ordered Li2S0.5Se0.5 [No. 166], (11-20) surface, film 4.2 angstroms in thickness; revTPSS (remark: doubtful: it includes the strain energy of another functional's geometry); surface energy: 0.44 J/m^2
MoCrSiGe [No. 4], (001) surface, film 14.5 angstroms in thickness; PBEsol (remark: doubtful: it includes the strain energy of another functional's geometry); surface energy: 2.57 J/m^2